Computed values

At the r2SCAN on HSE06 geometries level, the (Sn_Ga–Li_Ga) defect complex in GaN (charge 0, spin 1/2, about C1 symmetry, nucleus: N with 3 Ga at 1.94 to 1.95 Å and 1 Li at 2.34 Å, with the most spin) shows an e²Qq/h (¹⁴N) of 3.64 MHz and a local spin population from Voronoi analysis of 0.708 electrons. According to r2SCAN on HSE06 geometries, the (Zn_Al–Si_Al) defect complex in AlN (charge +1, spin 1/2, about C1 symmetry, nucleus: N with 3 Al at 1.84 to 1.89 Å and 1 Zn at 1.95 Å, 3.28 Å from the atom with the most spin) has an e²Qq/h (¹⁴N) of 0.99 MHz and a local spin population from Voronoi analysis of 0.065 electrons. At the r2SCAN on HSE06 geometries level, the (N_B–B_N) defect complex in h-BN (at the measured lattice, charge +1, spin 1/2, about Cs symmetry, nucleus: N with 1 N at 1.34 Å and 2 B at 1.38 to 1.55 Å, part of the defect, 1.34 Å from the atom with the most spin) shows an e²Qq/h (¹⁴N) of -3.71 MHz and a local spin population from Voronoi analysis of 0.283 electrons.